Simulation summary

Task: estimate the vdW-DF3-opt2 result for the (100) surface of TiMoAl2 [Imm2] (12.2 Å film).
Answer: density of states within about 0.2 eV of the Fermi energy 0.805 states/eV per atom

Q: What does optPBE-vdW give for PdSnF6 [P-31c] (remark: doubtful: it includes the strain energy of another functional's geometry)?
A: The enthalpy of formation is -1.98 eV per atom.